Relaxed structures from a DFT study of CH3CH2CH2CH adsorbed on Al/Cu-terminated η2-CuAl(001) (axes b < c < a)

They can include metastable forms and reference structures, such as a clean host or a free molecule. Learned potentials proposed many of the starting structures, and made any amorphous part.

A slab (Al60C4Cu55H8), relaxed in rev-vdW-DF2 with the first 80 atoms held:
127
Lattice="11.861 0 0 -5.7262 10.3872 0 0 0 30" pbc="T T F"
Al 3.222 1.439 6
Cu 5.719 1.651 6.026
Al -0.295 3.516 6
Cu 2.202 3.728 6.026
Al 8.048 5.594 6
Cu -1.315 5.806 6.026
Al 4.531 7.671 6
Cu 7.028 7.883 6.026
Al 1.013 9.749 6
Cu 3.511 9.961 6.026
Al 8.217 1.863 6.053
Al 4.699 3.94 6.053
Al 1.182 6.018 6.053
Al -2.335 8.095 6.053
Al 6.008 10.173 6.053
Cu 1.074 1.818 7.314
Cu 9.417 3.895 7.314
Cu 5.9 5.973 7.314
Cu 2.382 8.05 7.314
Cu -1.135 10.128 7.314
Cu 10.333 1.429 7.399
Cu 6.815 3.507 7.399
Cu 3.298 5.584 7.399
Cu -0.219 7.662 7.399
Cu -3.737 9.739 7.399
Al 5.745 1.694 8.638
Al 2.228 3.772 8.638
Al -1.29 5.849 8.638
Al 7.054 7.926 8.638
Al 3.536 10.004 8.638
Al 2.954 0.985 8.86
Al -0.563 3.063 8.86
Al 7.78 5.14 8.86
Al 4.263 7.217 8.86
Al 0.745 9.295 8.86
Al 0.163 0.276 9.083
Al 8.507 2.353 9.083
Al 4.989 4.431 9.083
Al 1.472 6.508 9.083
Al -2.046 8.586 9.083
Cu 7.436 0.541 10.321
Cu 3.919 2.618 10.321
Cu 0.401 4.696 10.321
Cu -3.116 6.773 10.321
Cu 5.227 8.851 10.321
Cu 4.834 0.152 10.406
Cu 1.317 2.229 10.406
Cu -2.201 4.307 10.406
Cu 6.143 6.384 10.406
Cu 2.625 8.462 10.406
Al 9.552 0.107 11.668
Cu 0.189 0.319 11.694
Al 2.686 0.531 11.72
Al 6.035 2.185 11.668
Cu 8.532 2.397 11.694
Al -0.832 2.608 11.72
Al 2.517 4.262 11.668
Cu 5.015 4.474 11.694
Al 7.512 4.686 11.72
Al -1 6.34 11.668
Cu 1.497 6.551 11.694
Al 3.995 6.763 11.72
Al -4.518 8.417 11.668
Cu -2.02 8.629 11.694
Al 0.477 8.841 11.72
Cu 7.404 0.486 12.982
Cu 3.886 2.564 12.982
Cu 0.369 4.641 12.982
Cu -3.148 6.718 12.982
Cu 5.195 8.796 12.982
Cu 4.802 0.097 13.067
Cu 1.284 2.175 13.067
Cu -2.233 4.252 13.067
Cu 6.111 6.33 13.067
Cu 2.593 8.407 13.067
Al 0.214 0.362 14.305
Al 8.557 2.44 14.305
Al 5.04 4.517 14.305
Al 1.523 6.595 14.305
Al -1.995 8.672 14.305
Al 2.244 3.874 14.507
Al -1.251 5.924 14.534
Al 7.086 7.992 14.533
Al 3.573 10.075 14.532
Al 5.778 1.672 14.608
Al 2.931 1.014 14.706
Al 7.817 5.207 14.72
Al -0.542 3.109 14.753
Al 4.288 7.251 14.774
Al 0.813 9.318 14.763
Cu 4.123 2.98 15.942
Cu 6.747 3.404 15.919
Cu 10.251 1.281 16.073
Cu 3.27 5.391 16.128
Cu -0.309 7.542 16.086
Cu -3.822 9.587 16.069
Cu 7.666 1.02 16.243
Cu 0.656 5.138 16.172
Cu -2.866 7.22 16.185
Cu 5.476 9.247 16.189
Al 0.588 0.979 17.118
Al 8.901 3.057 17.115
Al 1.89 7.218 17.111
Al -1.597 9.379 17.128
Cu 3.045 1.152 17.193
Cu 7.849 5.262 17.202
Cu -0.47 3.215 17.252
Al 2.033 3.39 17.277
Al -1.535 5.459 17.295
Cu 4.346 7.279 17.298
Al 6.755 7.404 17.262
Cu 0.818 9.521 17.276
Al 3.3 9.6 17.301
Al 5.545 1.657 17.626
Al 5.323 4.703 17.599
C 5.431 3.195 18.983
H 4.443 3.058 19.466
H 7.485 3.621 19.531
C 6.54 3.303 20.025
H 7.16 1.233 20.087
H 6.311 4.111 20.748
C 6.824 2.008 20.803
H 4.789 1.22 20.92
H 7.669 2.182 21.491
C 5.623 1.484 21.588
H 5.886 0.585 22.163
H 5.255 2.243 22.297

A slab (Al60C4Cu55H8), relaxed in rev-vdW-DF2 with the first 80 atoms held:
127
Lattice="11.861 0 0 -5.7262 10.3872 0 0 0 30" pbc="T T F"
Al 3.222 1.439 6
Cu 5.719 1.651 6.026
Al -0.295 3.516 6
Cu 2.202 3.728 6.026
Al 8.048 5.594 6
Cu -1.315 5.806 6.026
Al 4.531 7.671 6
Cu 7.028 7.883 6.026
Al 1.013 9.749 6
Cu 3.511 9.961 6.026
Al 8.217 1.863 6.053
Al 4.699 3.94 6.053
Al 1.182 6.018 6.053
Al -2.335 8.095 6.053
Al 6.008 10.173 6.053
Cu 1.074 1.818 7.314
Cu 9.417 3.895 7.314
Cu 5.9 5.973 7.314
Cu 2.382 8.05 7.314
Cu -1.135 10.128 7.314
Cu 10.333 1.429 7.399
Cu 6.815 3.507 7.399
Cu 3.298 5.584 7.399
Cu -0.219 7.662 7.399
Cu -3.737 9.739 7.399
Al 5.745 1.694 8.638
Al 2.228 3.772 8.638
Al -1.29 5.849 8.638
Al 7.054 7.926 8.638
Al 3.536 10.004 8.638
Al 2.954 0.985 8.86
Al -0.563 3.063 8.86
Al 7.78 5.14 8.86
Al 4.263 7.217 8.86
Al 0.745 9.295 8.86
Al 0.163 0.276 9.083
Al 8.507 2.353 9.083
Al 4.989 4.431 9.083
Al 1.472 6.508 9.083
Al -2.046 8.586 9.083
Cu 7.436 0.541 10.321
Cu 3.919 2.618 10.321
Cu 0.401 4.696 10.321
Cu -3.116 6.773 10.321
Cu 5.227 8.851 10.321
Cu 4.834 0.152 10.406
Cu 1.317 2.229 10.406
Cu -2.201 4.307 10.406
Cu 6.143 6.384 10.406
Cu 2.625 8.462 10.406
Al 9.552 0.107 11.668
Cu 0.189 0.319 11.694
Al 2.686 0.531 11.72
Al 6.035 2.185 11.668
Cu 8.532 2.397 11.694
Al -0.832 2.608 11.72
Al 2.517 4.262 11.668
Cu 5.015 4.474 11.694
Al 7.512 4.686 11.72
Al -1 6.34 11.668
Cu 1.497 6.551 11.694
Al 3.995 6.763 11.72
Al -4.518 8.417 11.668
Cu -2.02 8.629 11.694
Al 0.477 8.841 11.72
Cu 7.404 0.486 12.982
Cu 3.886 2.564 12.982
Cu 0.369 4.641 12.982
Cu -3.148 6.718 12.982
Cu 5.195 8.796 12.982
Cu 4.802 0.097 13.067
Cu 1.284 2.175 13.067
Cu -2.233 4.252 13.067
Cu 6.111 6.33 13.067
Cu 2.593 8.407 13.067
Al 0.214 0.362 14.305
Al 8.557 2.44 14.305
Al 5.04 4.517 14.305
Al 1.523 6.595 14.305
Al -1.995 8.672 14.305
Al 5.826 1.759 14.51
Al -1.246 5.915 14.533
Al 7.097 7.987 14.531
Al 3.582 10.072 14.536
Al 2.193 3.789 14.606
Al 2.991 0.979 14.706
Al 4.304 7.281 14.715
Al -0.575 3.133 14.764
Al 7.796 5.178 14.776
Al 0.775 9.336 14.753
Cu 4.136 2.973 15.947
Cu 3.24 5.474 15.916
Cu 10.271 1.294 16.086
Cu 6.653 3.392 16.137
Cu -0.307 7.517 16.074
Cu -3.827 9.589 16.067
Cu 7.7 0.978 16.173
Cu 0.708 5.127 16.24
Cu -2.886 7.18 16.188
Cu 5.499 9.287 16.183
Al 0.641 1.049 17.125
Al 8.925 3.063 17.109
Al 1.9 7.189 17.122
Al -1.634 9.295 17.117
Cu 3.057 1.141 17.193
Cu 4.341 7.338 17.192
Al 5.505 1.338 17.28
Cu -0.402 3.235 17.278
Cu 7.793 5.244 17.301
Al -1.528 5.446 17.305
Al 6.744 7.414 17.257
Cu 0.836 9.448 17.253
Al 3.314 9.599 17.297
Al 2.277 3.564 17.623
Al 5.046 4.855 17.611
C 3.639 4.252 18.986
H 2.659 6.146 19.399
H 3.998 3.357 19.534
C 3.142 5.312 19.964
H 5.016 6.35 20.206
H 2.338 4.903 20.608
C 4.223 5.933 20.855
H 3.233 7.843 21.183
H 4.702 5.134 21.448
C 3.681 7.026 21.772
H 2.9 6.634 22.441
H 4.473 7.461 22.398

A slab (Al60C4Cu55H8), relaxed in rev-vdW-DF2 with the first 80 atoms held:
127
Lattice="11.861 0 0 -5.7262 10.3872 0 0 0 30" pbc="T T F"
Al 3.222 1.439 6
Cu 5.719 1.651 6.026
Al -0.295 3.516 6
Cu 2.202 3.728 6.026
Al 8.048 5.594 6
Cu -1.315 5.806 6.026
Al 4.531 7.671 6
Cu 7.028 7.883 6.026
Al 1.013 9.749 6
Cu 3.511 9.961 6.026
Al 8.217 1.863 6.053
Al 4.699 3.94 6.053
Al 1.182 6.018 6.053
Al -2.335 8.095 6.053
Al 6.008 10.173 6.053
Cu 1.074 1.818 7.314
Cu 9.417 3.895 7.314
Cu 5.9 5.973 7.314
Cu 2.382 8.05 7.314
Cu -1.135 10.128 7.314
Cu 10.333 1.429 7.399
Cu 6.815 3.507 7.399
Cu 3.298 5.584 7.399
Cu -0.219 7.662 7.399
Cu -3.737 9.739 7.399
Al 5.745 1.694 8.638
Al 2.228 3.772 8.638
Al -1.29 5.849 8.638
Al 7.054 7.926 8.638
Al 3.536 10.004 8.638
Al 2.954 0.985 8.86
Al -0.563 3.063 8.86
Al 7.78 5.14 8.86
Al 4.263 7.217 8.86
Al 0.745 9.295 8.86
Al 0.163 0.276 9.083
Al 8.507 2.353 9.083
Al 4.989 4.431 9.083
Al 1.472 6.508 9.083
Al -2.046 8.586 9.083
Cu 7.436 0.541 10.321
Cu 3.919 2.618 10.321
Cu 0.401 4.696 10.321
Cu -3.116 6.773 10.321
Cu 5.227 8.851 10.321
Cu 4.834 0.152 10.406
Cu 1.317 2.229 10.406
Cu -2.201 4.307 10.406
Cu 6.143 6.384 10.406
Cu 2.625 8.462 10.406
Al 9.552 0.107 11.668
Cu 0.189 0.319 11.694
Al 2.686 0.531 11.72
Al 6.035 2.185 11.668
Cu 8.532 2.397 11.694
Al -0.832 2.608 11.72
Al 2.517 4.262 11.668
Cu 5.015 4.474 11.694
Al 7.512 4.686 11.72
Al -1 6.34 11.668
Cu 1.497 6.551 11.694
Al 3.995 6.763 11.72
Al -4.518 8.417 11.668
Cu -2.02 8.629 11.694
Al 0.477 8.841 11.72
Cu 7.404 0.486 12.982
Cu 3.886 2.564 12.982
Cu 0.369 4.641 12.982
Cu -3.148 6.718 12.982
Cu 5.195 8.796 12.982
Cu 4.802 0.097 13.067
Cu 1.284 2.175 13.067
Cu -2.233 4.252 13.067
Cu 6.111 6.33 13.067
Cu 2.593 8.407 13.067
Al 0.214 0.362 14.305
Al 8.557 2.44 14.305
Al 5.04 4.517 14.305
Al 1.523 6.595 14.305
Al -1.995 8.672 14.305
Al 5.778 1.762 14.53
Al 2.264 3.845 14.53
Al 7.071 8.03 14.506
Al 3.575 10.078 14.536
Al -1.259 5.824 14.614
Al 7.756 5.169 14.702
Al 0.781 9.364 14.722
Al 2.981 1.019 14.773
Al -0.493 3.088 14.768
Al 4.283 7.265 14.753
Cu -2.91 7.139 15.945
Cu -0.285 7.559 15.918
Cu 10.247 1.31 16.087
Cu 6.733 3.354 16.067
Cu 3.217 5.435 16.072
Cu -3.765 9.546 16.13
Cu 7.691 0.988 16.183
Cu 4.168 3.018 16.187
Cu 5.485 9.292 16.176
Cu 0.628 5.179 16.253
Al 0.585 0.988 17.112
Al 8.959 3.146 17.126
Al 5.419 5.132 17.116
Al 1.87 7.212 17.115
Cu 7.882 5.301 17.184
Cu 0.826 9.417 17.205
Cu 3.041 1.051 17.295
Al 5.452 1.177 17.257
Cu -0.49 3.293 17.282
Al 1.992 3.37 17.301
Cu 4.361 7.366 17.253
Al 6.861 7.538 17.275
Al 3.297 9.613 17.3
Al -1.69 8.901 17.576
Al -1.485 5.853 17.652
C -1.589 7.419 18.981
H -0.591 7.523 19.456
H -3.684 7.383 19.552
C -2.681 7.355 20.042
H -2.705 5.215 20.292
H -2.653 8.26 20.681
C -2.642 6.112 20.937
H -1.658 6.06 21.436
H 7.11 6.105 21.477
C 8.096 6.084 21.97
H 8.139 5.179 22.593
H -3.711 6.956 22.64

A slab (Al60C4Cu55H8), relaxed in rev-vdW-DF2 with the first 80 atoms held:
127
Lattice="11.861 0 0 -5.7262 10.3872 0 0 0 30" pbc="T T F"
Al 3.222 1.439 6
Cu 5.719 1.651 6.026
Al -0.295 3.516 6
Cu 2.202 3.728 6.026
Al 8.048 5.594 6
Cu -1.315 5.806 6.026
Al 4.531 7.671 6
Cu 7.028 7.883 6.026
Al 1.013 9.749 6
Cu 3.511 9.961 6.026
Al 8.217 1.863 6.053
Al 4.699 3.94 6.053
Al 1.182 6.018 6.053
Al -2.335 8.095 6.053
Al 6.008 10.173 6.053
Cu 1.074 1.818 7.314
Cu 9.417 3.895 7.314
Cu 5.9 5.973 7.314
Cu 2.382 8.05 7.314
Cu -1.135 10.128 7.314
Cu 10.333 1.429 7.399
Cu 6.815 3.507 7.399
Cu 3.298 5.584 7.399
Cu -0.219 7.662 7.399
Cu -3.737 9.739 7.399
Al 5.745 1.694 8.638
Al 2.228 3.772 8.638
Al -1.29 5.849 8.638
Al 7.054 7.926 8.638
Al 3.536 10.004 8.638
Al 2.954 0.985 8.86
Al -0.563 3.063 8.86
Al 7.78 5.14 8.86
Al 4.263 7.217 8.86
Al 0.745 9.295 8.86
Al 0.163 0.276 9.083
Al 8.507 2.353 9.083
Al 4.989 4.431 9.083
Al 1.472 6.508 9.083
Al -2.046 8.586 9.083
Cu 7.436 0.541 10.321
Cu 3.919 2.618 10.321
Cu 0.401 4.696 10.321
Cu -3.116 6.773 10.321
Cu 5.227 8.851 10.321
Cu 4.834 0.152 10.406
Cu 1.317 2.229 10.406
Cu -2.201 4.307 10.406
Cu 6.143 6.384 10.406
Cu 2.625 8.462 10.406
Al 9.552 0.107 11.668
Cu 0.189 0.319 11.694
Al 2.686 0.531 11.72
Al 6.035 2.185 11.668
Cu 8.532 2.397 11.694
Al -0.832 2.608 11.72
Al 2.517 4.262 11.668
Cu 5.015 4.474 11.694
Al 7.512 4.686 11.72
Al -1 6.34 11.668
Cu 1.497 6.551 11.694
Al 3.995 6.763 11.72
Al -4.518 8.417 11.668
Cu -2.02 8.629 11.694
Al 0.477 8.841 11.72
Cu 7.404 0.486 12.982
Cu 3.886 2.564 12.982
Cu 0.369 4.641 12.982
Cu -3.148 6.718 12.982
Cu 5.195 8.796 12.982
Cu 4.802 0.097 13.067
Cu 1.284 2.175 13.067
Cu -2.233 4.252 13.067
Cu 6.111 6.33 13.067
Cu 2.593 8.407 13.067
Al 0.214 0.362 14.305
Al 8.557 2.44 14.305
Al 5.04 4.517 14.305
Al 1.523 6.595 14.305
Al -1.995 8.672 14.305
Al 5.762 1.796 14.507
Al 2.266 3.846 14.535
Al -1.258 5.915 14.533
Al 7.089 7.997 14.533
Al 3.569 9.981 14.609
Al -0.527 3.13 14.717
Al 0.722 9.325 14.706
Al 2.976 1.032 14.754
Al 7.806 5.173 14.774
Al 4.331 7.241 14.764
Cu 7.641 0.903 15.944
Cu 10.263 1.327 15.918
Cu 6.788 3.314 16.129
Cu 3.208 5.465 16.086
Cu -0.305 7.511 16.069
Cu -3.819 9.591 16.073
Cu 4.174 3.061 16.172
Cu 0.651 5.145 16.185
Cu -2.869 7.171 16.189
Cu 5.456 9.332 16.247
Al 0.557 0.982 17.114
Al 5.408 5.141 17.11
Al 1.92 7.303 17.125
Al -1.621 9.289 17.118
Cu -0.495 3.188 17.197
Cu 0.836 9.462 17.194
Cu 3.047 1.138 17.253
Al 5.55 1.313 17.278
Al 1.982 3.382 17.295
Cu 7.864 5.203 17.299
Al -1.589 5.329 17.262
Cu 4.336 7.444 17.276
Al 6.818 7.525 17.304
Al 8.841 2.624 17.601
Al 3.332 9.968 17.631
C 8.974 1.119 18.988
H 8.007 0.985 19.513
H -0.792 1.444 19.453
C 10.118 1.221 19.991
H 4.753 9.487 20.16
H 9.973 2.087 20.668
C 4.61 10.35 20.838
H 0.601 0.258 21.215
H 3.69 10.137 21.411
C 11.532 0.079 21.78
H 5.946 9.55 22.373
H -0.455 0.917 22.482

A slab (Al60C4Cu55H8), relaxed in rev-vdW-DF2 with the first 80 atoms held:
127
Lattice="11.861 0 0 -5.7262 10.3872 0 0 0 30" pbc="T T F"
Al 3.222 1.439 6
Cu 5.719 1.651 6.026
Al -0.295 3.516 6
Cu 2.202 3.728 6.026
Al 8.048 5.594 6
Cu -1.315 5.806 6.026
Al 4.531 7.671 6
Cu 7.028 7.883 6.026
Al 1.013 9.749 6
Cu 3.511 9.961 6.026
Al 8.217 1.863 6.053
Al 4.699 3.94 6.053
Al 1.182 6.018 6.053
Al -2.335 8.095 6.053
Al 6.008 10.173 6.053
Cu 1.074 1.818 7.314
Cu 9.417 3.895 7.314
Cu 5.9 5.973 7.314
Cu 2.382 8.05 7.314
Cu -1.135 10.128 7.314
Cu 10.333 1.429 7.399
Cu 6.815 3.507 7.399
Cu 3.298 5.584 7.399
Cu -0.219 7.662 7.399
Cu -3.737 9.739 7.399
Al 5.745 1.694 8.638
Al 2.228 3.772 8.638
Al -1.29 5.849 8.638
Al 7.054 7.926 8.638
Al 3.536 10.004 8.638
Al 2.954 0.985 8.86
Al -0.563 3.063 8.86
Al 7.78 5.14 8.86
Al 4.263 7.217 8.86
Al 0.745 9.295 8.86
Al 0.163 0.276 9.083
Al 8.507 2.353 9.083
Al 4.989 4.431 9.083
Al 1.472 6.508 9.083
Al -2.046 8.586 9.083
Cu 7.436 0.541 10.321
Cu 3.919 2.618 10.321
Cu 0.401 4.696 10.321
Cu -3.116 6.773 10.321
Cu 5.227 8.851 10.321
Cu 4.834 0.152 10.406
Cu 1.317 2.229 10.406
Cu -2.201 4.307 10.406
Cu 6.143 6.384 10.406
Cu 2.625 8.462 10.406
Al 9.552 0.107 11.668
Cu 0.189 0.319 11.694
Al 2.686 0.531 11.72
Al 6.035 2.185 11.668
Cu 8.532 2.397 11.694
Al -0.832 2.608 11.72
Al 2.517 4.262 11.668
Cu 5.015 4.474 11.694
Al 7.512 4.686 11.72
Al -1 6.34 11.668
Cu 1.497 6.551 11.694
Al 3.995 6.763 11.72
Al -4.518 8.417 11.668
Cu -2.02 8.629 11.694
Al 0.477 8.841 11.72
Cu 7.404 0.486 12.982
Cu 3.886 2.564 12.982
Cu 0.369 4.641 12.982
Cu -3.148 6.718 12.982
Cu 5.195 8.796 12.982
Cu 4.802 0.097 13.067
Cu 1.284 2.175 13.067
Cu -2.233 4.252 13.067
Cu 6.111 6.33 13.067
Cu 2.593 8.407 13.067
Al 0.214 0.362 14.305
Al 8.557 2.44 14.305
Al 5.04 4.517 14.305
Al 1.523 6.595 14.305
Al -1.995 8.672 14.305
Al 5.828 1.76 14.504
Al -1.246 5.916 14.531
Al 7.097 7.988 14.53
Al 3.583 10.073 14.536
Al 2.191 3.787 14.612
Al 2.99 0.978 14.702
Al 4.306 7.283 14.722
Al -0.574 3.135 14.768
Al 7.796 5.179 14.772
Al 0.776 9.337 14.754
Cu 4.137 2.975 15.946
Cu 3.239 5.476 15.918
Cu 10.272 1.295 16.088
Cu 6.659 3.388 16.131
Cu -0.311 7.519 16.071
Cu -3.831 9.593 16.067
Cu 7.7 0.978 16.175
Cu 0.711 5.127 16.246
Cu -2.888 7.184 16.187
Cu 5.495 9.287 16.184
Al 0.638 1.052 17.13
Al 8.926 3.064 17.112
Al 1.894 7.194 17.115
Al -1.639 9.3 17.115
Cu 3.046 1.152 17.184
Cu 4.33 7.343 17.207
Al 5.5 1.334 17.267
Cu -0.398 3.237 17.283
Cu 7.796 5.246 17.294
Al -1.529 5.449 17.301
Al 6.74 7.415 17.256
Cu 0.829 9.451 17.253
Al 3.31 9.602 17.3
Al 5.083 4.883 17.581
Al 2.313 3.603 17.651
C 3.72 4.266 18.986
H 3.346 5.203 19.449
H 4.428 2.306 19.585
C 4.186 3.286 20.056
H 6.23 3.977 20.121
H 3.371 3.06 20.773
C 5.42 3.747 20.84
H 6.172 1.766 21.344
H 5.19 4.699 21.351
C 5.908 2.709 21.848
H 6.798 3.059 22.392
H 5.129 2.48 22.592
